We ran DFT (r2SCAN) on ScMg2ZrCu2Au2 (P-4m2) and found that its unscreened Drude plasma energy is 4.75 eV, its smallest principal value of unscreened ħω_p is 4.68 eV, its lowest plasmon energy ħω_pl is 13.00 eV, its plasmonic quality factor −ε1/ε2 at 633 nm is 0.20, its total solar absorptance of an opaque surface is 40 % and its T_vis of a 10 nm film is 38 %.
When LaNi2GeN (Cmcm) is calculated with DFT (r2SCAN), the unscreened Drude plasma energy is 2.81 eV, the smallest principal value of unscreened ħω_p is 2.65 eV, the lowest plasmon energy ħω_pl is 14.71 eV, the plasmonic quality factor −ε1/ε2 at 633 nm is 0.25, the total solar absorptance of an opaque surface is 46 % and the T_vis of a 10 nm film is 35 %.
We ran DFT (r2SCAN) on TaW5Mo6 (Immm) and found that its unscreened Drude plasma energy is 6.53 eV, its smallest principal value of unscreened ħω_p is 6.36 eV, its lowest plasmon energy ħω_pl is 12.35 eV, its plasmonic quality factor −ε1/ε2 at 633 nm is 0.05, its total solar absorptance of an opaque surface is 36 % and its T_vis of a 10 nm film is 19 %.
When Ta6NiRh5 (Immm) is calculated with DFT (r2SCAN), the unscreened Drude plasma energy is 6.18 eV, the smallest principal value of unscreened ħω_p is 5.92 eV, the lowest plasmon energy ħω_pl is 14.57 eV, the total solar absorptance of an opaque surface is 35 %, the T_vis of a 10 nm film is 15 % and the spectral width of the indefinite-permittivity range is 0.00 eV.
We ran DFT (r2SCAN) on ZrPtZn5 (P4/mmm) and found that its unscreened Drude plasma energy is 4.93 eV, its smallest principal value of unscreened ħω_p is 4.72 eV, its lowest plasmon energy ħω_pl is 14.45 eV, its plasmonic quality factor −ε1/ε2 at 633 nm is 0.03, its total solar absorptance of an opaque surface is 44 % and its T_vis of a 10 nm film is 34 %.
We ran DFT (r2SCAN) on TiV5Ir2 (P-4m2) and found that its unscreened Drude plasma energy is 3.85 eV, its smallest principal value of unscreened ħω_p is 3.72 eV, its lowest plasmon energy ħω_pl is 10.87 eV, its plasmonic quality factor −ε1/ε2 at 633 nm is 0.21, its total solar absorptance of an opaque surface is 34 % and its T_vis of a 10 nm film is 12 %.
When CaNi2Al5 (Immm) is calculated with DFT (r2SCAN), the unscreened Drude plasma energy is 4.83 eV, the smallest principal value of unscreened ħω_p is 4.53 eV, the lowest plasmon energy ħω_pl is 14.91 eV, the total solar absorptance of an opaque surface is 39 %, the T_vis of a 10 nm film is 23 % and the spectral width of the indefinite-permittivity range is 0.00 eV.
We ran DFT (r2SCAN) on Sc3AlC3 (Pmma) and found that its unscreened Drude plasma energy is 3.45 eV, its smallest principal value of unscreened ħω_p is 2.52 eV, its lowest plasmon energy ħω_pl is 11.98 eV, its total solar absorptance of an opaque surface is 52 %, its T_vis of a 10 nm film is 41 % and its spectral width of the indefinite-permittivity range is 0.00 eV.
We ran DFT (r2SCAN) on Hf3Ru4Sb (R-3m) and found that its unscreened Drude plasma energy is 2.12 eV, its lowest plasmon energy ħω_pl is 14.05 eV, its total solar absorptance of an opaque surface is 50 %, its T_vis of a 10 nm film is 19 %, its spectral width of the indefinite-permittivity range is 0.00 eV and its mean interband ε″ (800–2500 nm) is 11.
We ran r2SCAN+rVV10 on CrCl2F4 (C2/m) and found that its unscreened Drude plasma energy is 2.10 eV, its smallest principal value of unscreened ħω_p is 0.11 eV, its lowest plasmon energy ħω_pl is 2.15 eV, its spectral width of the transmission window above the plasmon is 2.69 eV, its total solar absorptance of an opaque surface is 72 % and its T_vis of a 10 nm film is 96 %.
We ran DFT (r2SCAN) on Pd15AlSn4 (P4/mmm) and found that its unscreened Drude plasma energy is 2.79 eV, its smallest principal value of unscreened ħω_p is 2.38 eV, its plasmonic quality factor −ε1/ε2 at 633 nm is 0.24, its total solar absorptance of an opaque surface is 36 %, its T_vis of a 10 nm film is 15 % and its spectral width of the indefinite-permittivity range is 0.00 eV.
When TiNbC2 (P4/mmm) is calculated with DFT (r2SCAN), the unscreened Drude plasma energy is 6.07 eV, the smallest principal value of unscreened ħω_p is 6.02 eV, the lowest plasmon energy ħω_pl is 23.05 eV, the total solar absorptance of an opaque surface is 48 %, the T_vis of a 10 nm film is 40 % and the spectral width of the indefinite-permittivity range is 0.00 eV.
When Y3ScIr4 (P4/mmm) is calculated with DFT (r2SCAN), the unscreened Drude plasma energy is 5.34 eV, the smallest principal value of unscreened ħω_p is 4.79 eV, the lowest plasmon energy ħω_pl is 11.65 eV, the plasmonic quality factor −ε1/ε2 at 633 nm is 0.88, the total solar absorptance of an opaque surface is 36 % and the T_vis of a 10 nm film is 45 %.
We ran DFT (r2SCAN) on Hf5In2C3 (R-3m) and found that its unscreened Drude plasma energy is 3.80 eV, its smallest principal value of unscreened ħω_p is 1.48 eV, its lowest plasmon energy ħω_pl is 15.73 eV, its total solar absorptance of an opaque surface is 48 %, its T_vis of a 10 nm film is 26 % and its spectral width of the indefinite-permittivity range is 0.00 eV.
We ran DFT (r2SCAN) on La2PtCuAs2O2 (P-4m2) and found that its unscreened Drude plasma energy is 3.65 eV, its smallest principal value of unscreened ħω_p is 0.54 eV, its lowest plasmon energy ħω_pl is 1.70 eV, its spectral width of the transmission window above the plasmon is 0.00 eV, its total solar absorptance of an opaque surface is 59 % and its T_vis of a 10 nm film is 67 %.
We ran DFT (r2SCAN) on Pd8GeSb2 (C2/m) and found that its unscreened Drude plasma energy is 4.52 eV, its smallest principal value of unscreened ħω_p is 3.56 eV, its lowest plasmon energy ħω_pl is 13.50 eV, its plasmonic quality factor −ε1/ε2 at 633 nm is 0.33, its total solar absorptance of an opaque surface is 39 % and its T_vis of a 10 nm film is 30 %.
We ran DFT (r2SCAN) on CaCu2AlSi (Imm2) and found that its unscreened Drude plasma energy is 5.57 eV, its smallest principal value of unscreened ħω_p is 4.75 eV, its lowest plasmon energy ħω_pl is 14.47 eV, its total solar absorptance of an opaque surface is 43 %, its T_vis of a 10 nm film is 31 % and its spectral width of the indefinite-permittivity range is 0.00 eV.
When BaPt4Zn6 (P-6m2) is calculated with DFT (r2SCAN), the unscreened Drude plasma energy is 4.02 eV, the smallest principal value of unscreened ħω_p is 3.31 eV, the lowest plasmon energy ħω_pl is 12.02 eV, the plasmonic quality factor −ε1/ε2 at 633 nm is 0.64, the total solar absorptance of an opaque surface is 30 % and the T_vis of a 10 nm film is 25 %.
When Ag3Au8Zn2 (Cmmm) is calculated with DFT (r2SCAN), the unscreened Drude plasma energy is 6.37 eV, the smallest principal value of unscreened ħω_p is 5.60 eV, the plasmonic quality factor −ε1/ε2 at 633 nm is 1.6, the total solar absorptance of an opaque surface is 23 %, the T_vis of a 10 nm film is 37 % and the spectral width of the indefinite-permittivity range is 0.00 eV.
We ran DFT (r2SCAN) on RhInSn3 (C2/m) and found that its unscreened Drude plasma energy is 4.38 eV, its smallest principal value of unscreened ħω_p is 4.06 eV, its lowest plasmon energy ħω_pl is 13.65 eV, its plasmonic quality factor −ε1/ε2 at 633 nm is 0.16, its total solar absorptance of an opaque surface is 34 % and its T_vis of a 10 nm film is 13 %.
We ran DFT (r2SCAN) on Y2Ni4GeSb3 (P-4m2) and found that its unscreened Drude plasma energy is 4.01 eV, its smallest principal value of unscreened ħω_p is 3.10 eV, its lowest plasmon energy ħω_pl is 16.18 eV, its total solar absorptance of an opaque surface is 45 %, its T_vis of a 10 nm film is 27 % and its spectral width of the indefinite-permittivity range is 0.00 eV.
When Sr2Ag4Sn3Ge (P-4m2) is calculated with DFT (r2SCAN), the unscreened Drude plasma energy is 5.08 eV, the smallest principal value of unscreened ħω_p is 4.37 eV, the lowest plasmon energy ħω_pl is 11.71 eV, the plasmonic quality factor −ε1/ε2 at 633 nm is 1.1, the total solar absorptance of an opaque surface is 35 % and the T_vis of a 10 nm film is 54 %.
We ran DFT (r2SCAN) on ZrCu4Al2 (P2_1/m) and found that its unscreened Drude plasma energy is 3.45 eV, its smallest principal value of unscreened ħω_p is 2.70 eV, its lowest plasmon energy ħω_pl is 15.33 eV, its plasmonic quality factor −ε1/ε2 at 633 nm is 0.08, its total solar absorptance of an opaque surface is 41 % and its T_vis of a 10 nm film is 25 %.
We ran DFT (r2SCAN) on Zr2Ni2In (P4/mbm) and found that its unscreened Drude plasma energy is 3.59 eV, its smallest principal value of unscreened ħω_p is 2.42 eV, its lowest plasmon energy ħω_pl is 15.30 eV, its total solar absorptance of an opaque surface is 43 %, its T_vis of a 10 nm film is 20 % and its spectral width of the indefinite-permittivity range is 0.00 eV.